DFT results

compound & space group & case & functional & remark & result \\
\hline
rutile SnO2 & P42/mnm & In on Sn's site next to Sb on Sn's site, in its lowest form at each charge & DFT-HSE06 & the supercell may bias an open shell's anisotropy; not checked against measurements & formation energy change ΔE$_{form}$ at the VBM for defect charge +1 and a -1.5% hydrostatic change in cell volume 44 meV; formation energy change ΔE$_{form}$ at the VBM for defect charge +1 and a +1.5% hydrostatic change in cell volume -46 meV; formation enthalpy change of the defect in charge state +1 with -2% equibiaxial strain in the (001) plane, Fermi energy at the valence-band edge 44 meV; formation enthalpy change of the defect in charge state +1 with +2% equibiaxial strain in the (001) plane, Fermi energy at the valence-band edge -65 meV; ΔE$_f$ (q = +1, E$_F$ = E$_{VBM}$) at -1% strain under uniaxial stress along [100] 1 meV; ΔE$_f$ (q = +1, E$_F$ = E$_{VBM}$) at +1% strain under uniaxial stress along [100] -9 meV \\
monoclinic ZrO2 & P21/c & Pb on Zr's site, charge -1, spin 1/2, about C1 symmetry, nucleus: Pb with 7 O at 2.17 to 2.48 Å, part of the defect and with the most spin & DD-PBE0 on HSE06 geometries & this charge is never the stable one & local spin population from Voronoi analysis 0.331 electrons \\
V_O defect in the interface region of HfO$_2$ on Si(001) & - & 1.0 Å into the amorphous HfO2 from interface 2, the lower (001) face of Si against HfO2, total charge 0, reaction: the O vacancy + H2 → 2 H on its cations & HISS & one path at one site in one model; the H2 is bound to the site; may include a change elsewhere in the stack; not checked against measurements & forward activation energy 0.11 eV; back-reaction barrier, E$_b$,rev 1.51 eV; energy of reaction (final minus initial state) -1.40 eV \\
interstitial Ge in amorphous Ta$_{50}$C$_{25}$N$_{25}$ & - & relaxed from the largest voids, mean over sites & DFT-r2SCAN & not checked against measurements; a learned potential made the glass; the glass settled further at some sites & E$_{sol}$ vs. bulk Ge 1.06 eV \\
O vacancy with one H inside, in amorphous InWO (cation ratio In:W = 5:1) & - & Fermi level at the conduction band minimum, against ½O2 and ½H2 & DD-PBE0 & a learned potential made the glass; not checked against measurements; single trapped electrons weren't searched, and may be lower in hybrids; some of its traps are shallow in r2SCAN, and may ionise in a larger cell & σ(E$_f$) over sites, q = -1 0.48 eV \\
diamond (carbon) & - & $\mathrm{C_{i}}$–$\mathrm{Ge_{C}}$, charge +1, spin 1/2, about C1 symmetry, nucleus: C with 4 C at 1.52 to 1.56 Å, 2.28 Å from the atom with the most spin & PBEsol on HSE06 geometries & - & carbon-13 contact hyperfine coupling 14.8 MHz; dipolar ¹³C hyperfine coupling constant T (A∥ = a$_{iso}$ + 2T) 1.78 MHz; local spin population from Voronoi analysis 0.012 electrons \\
the 180° domain wall on (010) in polar orthorhombic (Pca21) Hf0.625Zr0.375O2 & - & with the tetragonal pattern reversed and the polar layers in register, which is locally Pbca, one random arrangement of 168 sites & HSE06 on r²SCAN+rVV10 geometries & not checked against measurements & domain wall formation energy per unit area -14 mJ/m² \\
CH$_3$-terminated amorphous SiO$_2$ (4.1 Si-CH$_3$ nm⁻²) & - & N atom (in NH; bonded to H, and to C and Si of the surface) of reacted atomic N (turned into CH3N (with CH3 from the slab, on Si)), coverage 0.69 per nm² & PBEsol ΔSCF on r²SCAN+rVV10 geometries & its lab check passed, but had no case like this; one small patch, and a learned potential made the glass; other products may be lower & BE(N 1s) relative to E$_{vac}$ of the surface prior to adsorption (single-line experimental calibration) 404.28 eV \\
[Mn(C$_6$H$_5$O$_7$)(OH)(H$_2$O)$_4$]²⁻(aq) & - & octahedral, sextet, ligand bound by 1 carboxyl O, protonated at alcohol O; ligand, in any protonation state: citrate & B3LYP-D4/C-PCM with 12 explicit outer waters & - & d$_{av}$(Mn–O_carboxyl) 2.187 Å; mean manganese–oxygen distance for coordinated OH⁻ 2.109 Å; d$_{avg}$(Mn–OH₂) 2.272 Å; number of H-bonds donated by the solute to the outer waters 5; n$_{HB}$ accepted from outer-shell waters 11 \\
Ga-Zn-O in the amorphous phase (Ga:Zn at. ratio 5:1) & - & O atom (of a hydroxyl; neighbours Ga at 1.87 Å (which has 4 O), Zn at 2.01 Å (4 O), Zn at 2.19 Å (5 O); H at 1.027 Å; 1.03 Å from the defect) at interstitial H (charge -1; as a hydroxyl; nearest metals Ga at 2.4 Å, Zn at 2.5 Å, Zn at 2.5 Å, Ga at 2.6 Å and Ga at 2.7 Å) & LAK ΔSCF on r²SCAN geometries & a learned potential made the glass; metals trap two of the electrons; includes a lasting rearrangement of the glass; without the cell's charged background, about 0.2 eV higher per unit of positive charge & oxygen 1s core-level binding energy minus its mean value in the film without defects 1.09 eV \\
reaction Si2H6* → 2 SiH3* on Co/Si-terminated CoSi(100) precovered with 1.3 iPr-amd per nm² & - & 1.56 nm² cell, iPr-amd: N,N'-diisopropylacetamidinate & optB88-vdW//rev-vdW-DF2 & the same calculation in rev-vdW-DF2 missed its lab check on clean surfaces' barriers; the barrier may be too high, as the path starts above the reactants' lowest state; the clean surface's cell may differ in width & coverage-induced shift of the transition-state energy from its clean-surface value, both relative to the gas phase 0.63 eV \\
oxygen interstitial in a-Ga$_2$O$_3$ & - & at a site where it rests at charge 0 as a peroxide ion, with O bonded to Ga at 1.97 Å, Ga at 1.98 Å, and O bonded to Ga at 1.94 Å, Ga at 1.95 Å & HISS & a learned potential made the glass; not checked against measurements, and a related check on crystals missed; a single hole may be bound too weakly; one site in one model; includes a lasting rearrangement of the glass & (2-/-) CTL below the CBM 2.55 eV; (2-/-) CTL above the VBM 2.09 eV \\
the reaction SiHCl3* → SiHCl2* + Cl* on Ni/Si-terminated NiSi(111) precovered with 1.9 (Cp) per nm² & - & 1.54 nm² cell & optB88-vdW//rev-vdW-DF2 & the same calculation in rev-vdW-DF2 missed its lab check on clean surfaces' barriers; the surface itself rearranges; the layer rearranges into a higher form than its reference, and a lower one may exist; a lower path, on which other bonds change too, may exist; the saddle is mainly another motion than the bond's breaking & barrier height from the adsorbed reactant to the transition state 1.09 eV; reverse barrier height, E$_b$,rev, from products at infinite separation on the surface 2.62 eV; apparent activation energy relative to the gas-phase reactant 0.42 eV \\
binding of HF to aqueous [MoOF(OH)$_3$(H$_2$O)]⁻, giving [MoOF$_2$(OH)$_2$]⁻ with release of 2 H$_2$O & - & - & PBE0-D3(BJ)/SMD//B3LYP-D4 with 12 explicit outer waters & not checked against measurements, and ωB97M-V/SMD's mean absolute error on binding constants is 2.5 log units & log K$_{eq}$ at 25 °C 4.7 \\
adsorbate-free Rh(111) surface & - & ordered monolayer of the carboxylic acid C12H24O3 (R-COOH → RCOO* + ½ H2, R = 11-hydroxyundecyl), 5.36 molecules per nm², 1 per cell & rev-vdW-DF2 & not checked against measurements & energy of reaction per attached molecule starting from the unfunctionalised substrate and the gas (negative if downhill) -1.71 eV; reaction energy per unit area relative to the uncoated surface and gas-phase molecules (negative = favorable) -9.2 eV/nm²; surface work function prior to functionalisation 5.46 eV \\
CH$_4$ adsorbed at the bare (100) facet of TaC & - & coverage 0.78 per nm², intact & vdW-DF2 & the same calculation in r2SCAN+rVV10 missed its lab check & adsorption energy (negative if bound) -0.14 eV \\